DFT results

Compound; Space group; Case; measured; Theory; Remark; Ionization potential [eV]
CdCo₂F₆(101̄0); #162; 4.5 Å film; -; GGA-PBEsol; -; 4.97
K₂CuCoH₆(112̄0); #164; 8.3 Å film; -; GGA-PBEsol; -; 3.15
ordered MoSe₁.₆Te₀.₄; -; V_Te⁰ (site 2 of 2) in a sheet, 30-atom cell; -; GGA-PBEsol; doubtful; 5.14
Cs₂NH₅(010); #8; 4.4 Å film; -; TASK; -; 3.10
AlSiTe; #166; nanosheet, 1 layer; -; r2SCAN+rVV10; -; 5.12
CaBi₂O₄(001); #12; 18.3 Å film; -; LDA; -; 5.86
BaCeN₂(112̄0); #194; 3.6 Å film; -; GGA-PBEsol; doubtful: this method may have relaxed the cell to another structure than the given one; 1.51
KP; P212121; (100) surface, 6.0 Å film; -; r²SCAN; -; 2.67
LiNbO3-type MgTiO₃(112̄0); #161; 10.1 Å film; -; HISS; -; 8.71
MgCd2S3; P-3m1; (10-10) surface, 13.1 Å film; -; GGA-PBEsol; -; 6.29
BaSrPt(112̄0); #156; 4.4 Å film; -; HSE03; -; 2.39
FrLiZnPo₂(100); #119; 9.1 Å film; -; HSE; -; 4.60
Cs₂LuAgF₆(110); #225; 9.7 Å film; -; GGA-PBEsol; -; 5.81
SrMnTeO₆(112̄0); #149; 7.6 Å film; -; HSE; -; 7.43
SrAu₂SnS₄(100); #23; 12.9 Å film; -; HSE; -; 6.22
InP; P42/mnm; (001) surface, 14.6 Å film; InP (F-43m): ionisation energy 5.7 eV (photoemission threshold); HISS; -; 5.77
RbLiZnO₂(100); #12; 14.3 Å film; -; HSE; -; 3.70
NaNiO2; Pmmn; (100) surface, 11.2 Å film; -; HSE; -; 4.54
FrAsSe₃(100); #4; 19.8 Å film; -; sX-LDA; -; 4.44
CsLiPbSe₂(010); #12; 9.0 Å film; -; LDA; -; 3.65
Al₄NP₃(112̄0); #160; 3.7 Å film; -; BEEF-vdW; -; 6.17
RbAlO₂(110); #122; 7.9 Å film; -; r2SCAN+D3(BJ)-ATM; -; 4.95
BeZn₂SeTe₂(112̄0); #156; 4.1 Å film; -; GGA-PBEsol; -; 5.65
Cs₂Ge₃Te₅(010); #12; 4.3 Å film; -; LDA; -; 4.51
MgCdZnSe₃(010); #44; 6.2 Å film; -; PBEsol+D3(BJ); -; 5.68
BaTeSe2; C2/c; (001) surface, 14.4 Å film; -; HSE12; -; 5.56
HfZr3S8; -; Te substituting for S (next to 3 Zr) in a sheet, 1 in 24; -; LDA; -; 6.42
Li₂MgTiO₄(100); #119; 6.0 Å film; -; HSE; -; 6.57
CaAl2Si2-type BaMg₂As₂(112̄0); -; 6.7 Å film; -; HSE; -; 4.17
Tl₂ZrBr₆(001); #12; 12.2 Å film; -; HSE12; -; 7.51
BiIn2SbTe6; Pm; sheet, 1 layer; -; rev-vdW-DF2; doubtful; 5.19
CsYSnCl₆(112̄0); #149; 7.2 Å film; -; LDA; -; 6.91